Calculated properties

Ga3AlPAs3 (P3m1), S substituting for P, 1 in 4 by GGA-PBEsol (remark: doubtful) → total magnetization of the cell 0.167 μB, maximum spin magnetic moment on a single atom 0.011 μB